{"compound": "CHCHC–TiSi2(131) adsorption system (Strukturbericht C54 substrate, Si/Ti termination, Miller indices in the a < b < c setting)", "method": "rev-vdW-DF2", "net Bader charge on the adsorbate [e]": -2.33, "work function change on adsorption (one adsorbate per 1.11 nm²) [eV]": -0.03, "highest harmonic wavenumber of the adsorbate [cm-1]": 3016}